First-principles data

formula & symmetry & method & net magnetic moment [μB/atom] \\
\hline
BiGeTe₃ & R-3 & DFT (LDA) & 0.00 \\
Ti₄Mn₆NiSi & P-3m1 & DFT-r2SCAN & 1.09 \\